Calculated properties

Formula; Symmetry; Functional; Remark; Result
orthorhombic Y2Cu5Zn5; No. 47; r²SCAN; -; cell volume per atom 15.5 A^3/atom
triclinic Tl2PbFeBr6; No. 2; r2SCAN+U+rVV10; -; CBM effective mass 1.60 m₀
tetragonal NaPbRhF6; No. 102; r²SCAN; -; r2SCAN gap without SOC 2.37 eV
triclinic C32H30N2O8; No. 1; r2SCAN+rVV10 shifted to the HSE06 gap; -; "index of refraction at 589 nm along a principal axis tilted 26° from a 1.71; n at 589 nm along the indicatrix axis 46° from the crystallographic c axis 1.72; principal refractive index at 589 nm (37° from b) 1.97"
tetragonal Sr2CaPd4Sb3; No. 115; r²SCAN; -; mean imaginary part of the interband dielectric function from 800 to 2500 nm 21
C5H6NO3P; Pna21; r2SCAN+rVV10; -; "number of 2p electrons per oxygen atom in filled states 5.0; oxygen 2p band centre (filled states only, valence band top at zero) -2.23 eV; number of 2p electrons per nitrogen atom in filled states 3.5; nitrogen 2p band centre (filled states only, valence band top at zero) -5.99 eV"
perovskite SrUO3; -; HSE06; -; maximum absolute site-projected moment within U spheres 1.66 μB
orthorhombic SrPt2Au10; No. 69; r²SCAN; -; E_form -0.23 eV per atom
hexagonal MoCoP2; No. 194; r²SCAN; -; "main component Vzz of the EFG tensor at Mo -5.08 ×10²¹ V/m²; EFG asymmetry (Mo) 0.00; unsigned quadrupole coupling constant (QCC) of Mo 2.70 MHz; highest Mo NQR frequency 0.811 MHz; main component Vzz of the EFG tensor at Co -0.21 ×10²¹ V/m²; EFG asymmetry (Co) 0.00"
tetragonal Sr8La; No. 139; r²SCAN; -; cell volume per atom 54.4 A^3/atom
C18H24CuN6O10; P-1; r2SCAN+rVV10; -; local magnetic moment on Cu 0.71 μB
monoclinic LaTaN3; No. 12; r²SCAN; -; "number of 2p electrons per nitrogen atom in filled states 3.9; nitrogen 2p band centre (filled states only, valence band top at zero) -3.45 eV"
tetragonal LaNb2Os2; No. 139; r²SCAN; -; "mean atoms-in-molecules (AIM) charge on La 1.49 e; mean atoms-in-molecules (AIM) charge on Nb 1.00 e; mean atoms-in-molecules (AIM) charge on Os -1.75 e"
monoclinic Rb2TiI4Cl2; No. 12; r2SCAN+rVV10; -; "Ti–Cl nearest-neighbor distance 2.31 Å; Ti–I nearest-neighbor distance 2.78 Å; Rb–Cl nearest-neighbor distance 3.45 Å"
Cs2Ti2S9; R3; r2SCAN+rVV10; -; "elastic stiffness C11 24.7 GPa; elastic stiffness C12 14.1 GPa; elastic stiffness C13 8.6 GPa; elastic stiffness C33 72.7 GPa; elastic stiffness C44 7.9 GPa; elastic stiffness C14 0.6 GPa"
Ho2Ni2In; Cmmm; r²SCAN; metallic, and in good metals electrons carry most of the heat; "K/μ 2.16; longitudinal wave velocity 3.87 km/s; speed of sound (transverse waves) 2.07 km/s; average acoustic velocity 2.31 km/s; Debye temperature 255 K; lower limit of lattice thermal conductivity 0.61 W/(m·K)"
rhombohedral Mg2Pd4InSn; No. 166; r²SCAN; -; "number of 5s electrons per tin atom in filled states 1.4; EF-referenced center of mass of the occupied Sn 5s partial DOS -8.29 eV; number of 5p electrons per tin atom in filled states 3.1; EF-referenced center of mass of the occupied Sn 5p partial DOS -3.64 eV"
monoclinic Pd8AlTe2; No. 12; r²SCAN; -; DOS at EF with SOC 0.36 per eV per atom
Ba2Pd6CuSb; C2/m; r²SCAN; -; "Pd–Cu nearest-neighbor distance 2.56 Å; Pd–Sb nearest-neighbor distance 2.60 Å; Ba–Pd nearest-neighbor distance 3.25 Å"
monoclinic KLiNpBr5; No. 15; r2SCAN+U; -; bromine 4p band centre (filled states only, valence band top at zero) -2.39 eV
tetragonal TiNi5Ge; No. 123; HSE06; -; theoretical band gap Eg 0.00 eV
hexagonal Cu5As; No. 189; r²SCAN; -; E_form 0.04 eV per atom
TlBaCu2Cl6; C2/c; r2SCAN+U+rVV10; -; "EF-referenced center of mass of the occupied Cu 3d partial DOS -3.08 eV; number of 3p electrons per chlorine atom in filled states 5.6; EF-referenced center of mass of the occupied Cl 3p partial DOS -3.09 eV"
orthorhombic Ba11Sb10; No. 71; r2SCAN+rVV10; -; "ωp 0.42 eV; RMS Fermi velocity 2.72 ×10⁵ m/s; interconnect figure of merit ρλ 932 ×10⁻¹⁶ Ω m²; smallest intraband plasma frequency 0.35 eV; max. plasma freq. 0.52 eV; ρ0λ along the best axis 920 ×10⁻¹⁶ Ω m²"